First-principles data

r²SCAN+rVV10 predicts that polar orthorhombic (Pca21) Hf0.5Zr0.5O2 with Se on 1.56% of the anion sites (stress-free, one quasi-random Hf16Zr16O63Se cell, uniform polarization reversal with oxygen crossing the cation planes, through Pbcm) (remark: not checked against measurements) has a ΔE_sw (switching barrier) of 127.5 meV per formula unit, a reaction energy of polarization switching, E_final − E_initial, without dopant rearrangement of 0.8 meV per formula unit and a P_s = ΔP/2 along the c axis of 65.6 μC cm⁻².

LDA gives the polar Pca2₁ phase of Hf0.5Zr0.5O2 with 3.12 cat.% Sr and 3.12 cat.% W (mechanically free, single SQS configuration Hf15Zr15SrWO64, uniform polarization flip, spacer layers turn polar and polar layers turn into spacers) (remark: not checked against measurements) a ΔE_sw (switching barrier) of 45.4 meV per formula unit, a reaction energy of polarization switching, E_final − E_initial, without dopant rearrangement of -0.2 meV per formula unit and a P_s = ΔP/2 along the c axis of 55.7 μC cm⁻².

r²SCAN+rVV10 predicts that lutetium-doped Hf0.5Zr0.5O2 in the polar Pca2_1 phase, Lu on 6.25% of cation sites with compensating V_O on 1.56% of O sites ((001) film with ε_xx = ε_yy = 0% in the film plane, one Hf15Zr15Lu2O63 SQS supercell, all polar units switched together via the tetragonal phase) (remark: not checked against measurements) has a ΔE_sw (switching barrier) of 46.9 meV per formula unit, a reaction energy of polarization switching, E_final − E_initial, without dopant rearrangement of 10.9 meV per formula unit and a P_s = ΔP/2 along the c axis of 49.4 μC cm⁻².

LDA predicts that wurtzite AlN with Be on 8.33% of the cation sites and Ti on 8.33% of the cation sites (stress-free, one quasi-random Al40Be4Ti4N48 cell, lowest unconstrained path found for polarization reversal in 48 formula units) (remark: not checked against measurements) has a ΔE_sw (switching barrier) of 77.0 meV per formula unit.

LDA predicts that wurtzite AlN with Mg on 16.7% of the cation sites and Zr on 16.7% of the cation sites ((0001) film at -2% biaxial strain, one quasi-random Al32Mg8Zr8N48 cell, uniform polarization reversal through the layered hexagonal structure) (remark: not checked against measurements) has a ΔE_sw (switching barrier) of 362.2 meV per formula unit, a reaction energy of polarization switching, E_final − E_initial, without dopant rearrangement of -5.8 meV per formula unit and a P_s = ΔP/2 along the c axis of 127.5 μC cm⁻².

LDA predicts that wurtzite-structure GaN containing 16.7 at.% strontium and 16.7 at.% germanium relative to total cations (fully relaxed, one Ga32Sr8Ge8N48 SQS, uniform switching through the layered hexagonal (P6_3/mmc) structure) (remark: not checked against measurements) has a ΔE_sw (switching barrier) of 421.0 meV per formula unit, a reaction energy of polarization switching, E_final − E_initial, without dopant rearrangement of -6.2 meV per formula unit and a P_s = ΔP/2 along the c axis of 125.1 μC cm⁻².

PBEsol gives Pca2₁ HfO2:N (3.12% anion-site substitution, 1.56% of O sites vacant for charge compensation) ((001) film at 0% biaxial strain, Hf32O61N2 cell, lowest unconstrained path found for polarization reversal in 32 formula units) (remark: not checked against measurements; the path passes a structure below both polar states) a ΔE_sw (switching barrier) of 40.0 meV per formula unit.

HSE06 on r²SCAN+rVV10 geometries gives Hf0.25Zr0.75O2 (Pca2₁) doped with Si at 3.12% of the cation sublattice (mechanically free, single SQS configuration Zr24Hf7SiO64, uniform polarization flip, spacer layers turn polar and polar layers turn into spacers) (remark: not checked against measurements; may be too low, as this method's own top may lie elsewhere; another path to the same state is lower) a ΔE_sw (switching barrier) of 29.4 meV per formula unit.

PBEsol predicts that the polar Pca2₁ phase of HfO2 with 6.25 cat.% La and 6.25 cat.% Ta (biaxially strained (0%) (001) film, single Hf28La2Ta2O64 SQS, coherent polarization reversal, O-crossing path through Pbcm (cation planes traversed)) (remark: not checked against measurements) has a ΔE_sw (switching barrier) of 155.6 meV per formula unit, a reaction energy of polarization switching, E_final − E_initial, without dopant rearrangement of 0.0 meV per formula unit and a P_s = ΔP/2 along the c axis of 68.7 μC cm⁻².

r²SCAN+rVV10 predicts that wurtzite-structure AlN containing 8.33 at.% zinc and 8.33 at.% titanium relative to total cations ((0001)-oriented film at -1% epitaxial strain, biaxial, one Al40Zn4Ti4N48 special quasirandom structure, uniform switching through the hexagonal layered (h-BN-type) phase) (remark: not checked against measurements) has a ΔE_sw (switching barrier) of 430.4 meV per formula unit, a reaction energy of polarization switching, E_final − E_initial, without dopant rearrangement of 4.1 meV per formula unit and a P_s = ΔP/2 along the c axis of 135.6 μC cm⁻².

PBEsol gives wurtzite ZnO with Ti on 4.17% of the cation sites and compensating vacancies on 4.17% of the cation sites (stress-free, one quasi-random Zn44Ti2O48 cell, uniform polarization reversal through the layered hexagonal structure) (remark: not checked against measurements) a ΔE_sw (switching barrier) of 83.2 meV per formula unit, a reaction energy of polarization switching, E_final − E_initial, without dopant rearrangement of 0.0 meV per formula unit and a P_s = ΔP/2 along the c axis of 84.4 μC cm⁻².

r²SCAN+rVV10 predicts that barium-doped ZrO2 in the polar Pca2_1 phase, Ba on 6.25% of cation sites with compensating V_O on 3.12% of O sites ((111) film, ε_xx = ε_yy = 0%, single SQS cell (Zr30Ba2O62), lowest unconstrained switching pathway found, 32 f.u. switched) (remark: not checked against measurements) has a ΔE_sw (switching barrier) of 22.6 meV per formula unit.

LDA gives wurtzite GaN with Mg on 8.33% of the cation sites and Ti on 8.33% of the cation sites ((0001) film at 0% biaxial strain, one quasi-random Ga40Mg4Ti4N48 cell, uniform polarization reversal through the layered hexagonal structure) (remark: not checked against measurements) a ΔE_sw (switching barrier) of 450.8 meV per formula unit, a reaction energy of polarization switching, E_final − E_initial, without dopant rearrangement of 3.0 meV per formula unit and a P_s = ΔP/2 along the c axis of 133.2 μC cm⁻².

r²SCAN+rVV10 predicts that wurtzite AlN with Ca on 25% of the cation sites and Ge on 25% of the cation sites (stress-free, one quasi-random Al24Ca12Ge12N48 cell, uniform polarization reversal through the layered hexagonal structure) (remark: not checked against measurements) has a ΔE_sw (switching barrier) of 297.1 meV per formula unit, a reaction energy of polarization switching, E_final − E_initial, without dopant rearrangement of 8.6 meV per formula unit and a P_s = ΔP/2 along the c axis of 119.0 μC cm⁻².

r²SCAN+rVV10 predicts that polar orthorhombic (Pca21) ZrO2 with Zn on 3.12% of the cation sites and W on 3.12% of the cation sites (stress-free, one quasi-random Zr30ZnWO64 cell, uniform polarization reversal with the polar and spacer layers swapping roles) (remark: not checked against measurements; the band's highest image may be no saddle; another path to the same state is lower) has a ΔE_sw (switching barrier) of 86.9 meV per formula unit.

r²SCAN gives barium-doped Hf0.5Zr0.5O2 in the polar Pca2_1 phase, Ba on 3.12% of cation sites with compensating V_O on 1.56% of O sites (biaxially strained (-3%) (111) film, single Zr16Hf15BaO63 SQS, coherent polarization reversal, O-crossing path through Pbcm (cation planes traversed)) (remark: not checked against measurements) a ΔE_sw (switching barrier) of 122.6 meV per formula unit, a reaction energy of polarization switching, E_final − E_initial, without dopant rearrangement of -7.8 meV per formula unit and a P_s = ΔP/2 along the c axis of 62.6 μC cm⁻².

LDA predicts that wurtzite GaN with Lu on 33.3% of the cation sites ((0001) film at +1% biaxial strain, one quasi-random Ga32Lu16N48 cell, uniform polarization reversal through the layered hexagonal structure) (remark: not checked against measurements) has a ΔE_sw (switching barrier) of 286.3 meV per formula unit, a reaction energy of polarization switching, E_final − E_initial, without dopant rearrangement of 1.4 meV per formula unit and a P_s = ΔP/2 along the c axis of 108.2 μC cm⁻².

HSE06 on r²SCAN+rVV10 geometries predicts that wurtzite-structure GaN containing 25 at.% strontium and 25 at.% hafnium relative to total cations (fully relaxed, one Ga24Sr12Hf12N48 SQS, uniform switching through the layered hexagonal (P6_3/mmc) structure) (remark: not checked against measurements) has a ΔE_sw (switching barrier) of 195.5 meV per formula unit.

LDA gives polar orthorhombic (Pca21) HfO2 with S on 1.56% of the anion sites (stress-free, Hf32O63S cell, uniform polarization reversal with oxygen crossing the cation planes, through Pbcm) (remark: not checked against measurements) a ΔE_sw (switching barrier) of 147.3 meV per formula unit, a reaction energy of polarization switching, E_final − E_initial, without dopant rearrangement of 0.1 meV per formula unit and a P_s = ΔP/2 along the c axis of 64.6 μC cm⁻².

r²SCAN+rVV10 predicts that Hf-doped wurtzite Al0.75Sc0.25N with Hf on 6.25% of cation sites and charge-compensating vacancies on 2.08% of cation sites ((0001)-oriented film at +1% epitaxial strain, biaxial, one Al32Sc12Hf3N48 special quasirandom structure, uniform switching through the hexagonal layered (h-BN-type) phase) (remark: not checked against measurements) has a ΔE_sw (switching barrier) of 146.3 meV per formula unit, a reaction energy of polarization switching, E_final − E_initial, without dopant rearrangement of 9.0 meV per formula unit and a P_s = ΔP/2 along the c axis of 94.7 μC cm⁻².

HSE06 on r²SCAN+rVV10 geometries predicts that wurtzite-structure AlN containing 8.33 at.% calcium and 8.33 at.% zirconium relative to total cations ((0001) film, ε_xx = ε_yy = +3%, single SQS cell (Al40Ca4Zr4N48), lowest unconstrained switching pathway found, 48 f.u. switched) (remark: not checked against measurements) has a ΔE_sw (switching barrier) of 56.5 meV per formula unit.

LDA gives polar orthorhombic (Pca21) Hf0.25Zr0.75O2 with La on 6.25% of the cation sites and compensating vacancies on 1.56% of the O sites (stress-free, one quasi-random Zr23Hf7La2O63 cell, uniform polarization reversal with oxygen crossing the cation planes, through Pbcm) (remark: not checked against measurements) a ΔE_sw (switching barrier) of 128.5 meV per formula unit, a reaction energy of polarization switching, E_final − E_initial, without dopant rearrangement of 4.6 meV per formula unit and a P_s = ΔP/2 along the c axis of 65.1 μC cm⁻².

HSE06 on r²SCAN+rVV10 geometries predicts that Hf0.5Zr0.5O2 (Pca2₁) doped with Sn at 6.25% of the cation sublattice ((001) film, ε_xx = ε_yy = 0%, single SQS cell (Hf15Zr15Sn2O64), lowest unconstrained switching pathway found, 32 f.u. switched) (remark: not checked against measurements) has a ΔE_sw (switching barrier) of 40.9 meV per formula unit.

HSE06 on r²SCAN+rVV10 geometries predicts that wurtzite-structure AlN containing 16.7 at.% zinc and 16.7 at.% silicon relative to total cations ((0001) film, ε_xx = ε_yy = -2%, single SQS cell (Al32Zn8Si8N48), lowest unconstrained switching pathway found, 48 f.u. switched) (remark: not checked against measurements) has a ΔE_sw (switching barrier) of 93.9 meV per formula unit.

PBEsol gives Hf0.5Zr0.5O2 (polar orthorhombic, Pca2_1) co-doped with Al on 6.25% and Gd on 6.25% of cation sites, with charge-compensating vacancies on 3.12% of the O sublattice (zero pressure, single Hf14Zr14Al2Gd2O62 SQS realization, uniform (no nucleation or domain walls) switching via Pbcm with through-plane O displacement past the cations) (remark: not checked against measurements) a ΔE_sw (switching barrier) of 147.1 meV per formula unit, a reaction energy of polarization switching, E_final − E_initial, without dopant rearrangement of 7.0 meV per formula unit and a P_s = ΔP/2 along the c axis of 76.7 μC cm⁻².

PBEsol gives wurtzite-structure GaN containing 25 at.% magnesium and 25 at.% tin relative to total cations (fully relaxed, one Ga24Mg12Sn12N48 SQS, uniform switching through the layered hexagonal (P6_3/mmc) structure) (remark: not checked against measurements) a ΔE_sw (switching barrier) of 268.9 meV per formula unit, a reaction energy of polarization switching, E_final − E_initial, without dopant rearrangement of 5.6 meV per formula unit and a P_s = ΔP/2 along the c axis of 121.1 μC cm⁻².

PBEsol predicts that calcium-doped HfO2 in the polar Pca2_1 phase, Ca on 6.25% of cation sites with compensating V_O on 3.12% of O sites ((111) film, ε_xx = ε_yy = +2%, single SQS cell (Hf30Ca2O62), lowest unconstrained switching pathway found, 32 f.u. switched) (remark: not checked against measurements; the path passes a structure below both polar states) has a ΔE_sw (switching barrier) of 19.7 meV per formula unit.

r²SCAN+rVV10 gives terbium-doped HfO2 in the polar Pca2_1 phase, Tb on 6.25% of cation sites with compensating V_O on 1.56% of O sites (mechanically free, single SQS configuration Hf30Tb2O63, uniform polarization flip, spacer layers turn polar and polar layers turn into spacers) (remark: not checked against measurements; another path to the same state is lower) a ΔE_sw (switching barrier) of 94.6 meV per formula unit.

r²SCAN gives polar orthorhombic (Pca21) ZrO2 with Ca on 6.25% of the cation sites and Nb on 12.5% of the cation sites (stress-free, one quasi-random Zr26Nb4Ca2O64 cell, uniform polarization reversal with oxygen crossing the cation planes, through Pbcm) (remark: not checked against measurements) a ΔE_sw (switching barrier) of 133.5 meV per formula unit, a reaction energy of polarization switching, E_final − E_initial, without dopant rearrangement of 3.9 meV per formula unit and a P_s = ΔP/2 along the c axis of 70.2 μC cm⁻².

r²SCAN predicts that wurtzite-type Al0.67Sc0.33N with yttrium substituted on 16.7% of the cation sites ((0001) film, ε_xx = ε_yy = +1%, single SQS cell (Al24Sc16Y8N48), lowest unconstrained switching pathway found, 48 f.u. switched) (remark: not checked against measurements) has a ΔE_sw (switching barrier) of 38.8 meV per formula unit.

PBEsol predicts that wurtzite-structure AlN containing 16.7 at.% magnesium and 16.7 at.% hafnium relative to total cations ((0001) film, ε_xx = ε_yy = +3%, single SQS cell (Al32Mg8Hf8N48), lowest unconstrained switching pathway found, 48 f.u. switched) (remark: not checked against measurements) has a ΔE_sw (switching barrier) of 42.4 meV per formula unit.

r²SCAN+rVV10 predicts that wurtzite-structure AlN containing 8.33 at.% magnesium and 8.33 at.% zirconium relative to total cations ((0001)-oriented film at -1% epitaxial strain, biaxial, one Al40Mg4Zr4N48 special quasirandom structure, uniform switching through the hexagonal layered (h-BN-type) phase) (remark: not checked against measurements) has a ΔE_sw (switching barrier) of 396.0 meV per formula unit, a reaction energy of polarization switching, E_final − E_initial, without dopant rearrangement of 4.6 meV per formula unit and a P_s = ΔP/2 along the c axis of 129.2 μC cm⁻².